First-principles data

We ran TASK on AgInSiSe4 (I-4) and found that its calculated E_g,dir^TASK − E_g,fund^TASK is 0.07 eV. We ran TASK on BaBS3 (P21/c) and found that its calculated E_g,dir^TASK − E_g,fund^TASK is 0.06 eV. We ran TASK on beta-Ga2Se3 (Cc) and found that its calculated E_g,dir^TASK − E_g,fund^TASK is 0.00 eV. We ran TASK on V2O5 (C2/m) and found that its calculated E_g,dir^TASK − E_g,fund^TASK is 0.15 eV. When AgSc5S8 (F-43m) is calculated with TASK, the calculated E_g,dir^TASK − E_g,fund^TASK is 0.00 eV. We ran TASK on Cu2ZnIn2S5 (Cm) and found that its calculated E_g,dir^TASK − E_g,fund^TASK is 0.00 eV. When SrZrN2 (R-3m) is calculated with TASK, the calculated E_g,dir^TASK − E_g,fund^TASK is 0.52 eV. When Mg2Zn3SeS4 (Cmc21) is calculated with TASK, the calculated E_g,dir^TASK − E_g,fund^TASK is 0.00 eV. When 2H-copper(I) aluminate is calculated with TASK, the calculated E_g,dir^TASK − E_g,fund^TASK is 0.57 eV. When BaCaMgSb2 (Cmc21) is calculated with TASK, the calculated E_g,dir^TASK − E_g,fund^TASK is 0.23 eV. We ran TASK on Sc2TiO5 (Cmc21) and found that its calculated E_g,dir^TASK − E_g,fund^TASK is 0.03 eV. We ran TASK on Mg2GaAsN4 (Pmn21) and found that its calculated E_g,dir^TASK − E_g,fund^TASK is 0.00 eV. We ran TASK on defect chalcopyrite zinc gallium telluride (I-4) and found that its calculated E_g,dir^TASK − E_g,fund^TASK is 0.11 eV. When AgMg2GaS4 (Pmn21) is calculated with TASK, the calculated E_g,dir^TASK − E_g,fund^TASK is 0.01 eV. When Li3Ba2TaN4 (C2/c) is calculated with TASK, the calculated E_g,dir^TASK − E_g,fund^TASK is 0.09 eV. We ran TASK on HfSi2O6 (C2/c) and found that its calculated E_g,dir^TASK − E_g,fund^TASK is 0.02 eV. We ran TASK on CsNbN2 (Fd-3m) and found that its calculated E_g,dir^TASK − E_g,fund^TASK is 0.00 eV. When palmierite-type strontium orthophosphate is calculated with TASK, the calculated E_g,dir^TASK − E_g,fund^TASK is 0.00 eV. We ran TASK on AgRhS2 (P21/m) and found that its calculated E_g,dir^TASK − E_g,fund^TASK is 0.22 eV. When stannite Cu2ZnSiS4 (I-42m) is calculated with TASK, the calculated E_g,dir^TASK − E_g,fund^TASK is 0.00 eV. We ran TASK on lutetium tellurate (P42/mnm) and found that its calculated E_g,dir^TASK − E_g,fund^TASK is 0.09 eV. We ran TASK on Ga4Te3S (P63mc) and found that its calculated E_g,dir^TASK − E_g,fund^TASK is 0.00 eV.